Computed values

1. Al5Mo (R-3c), Al-Mo divacancy: r2SCAN (remark: this method missed its lab check on diffusion in compounds; uses lower magnetic states in which it wasn't relaxed) defect formation energy (effective), E$_{f}$^eff, for the on-stoichiometry crystal at 300 °C 2.06 eV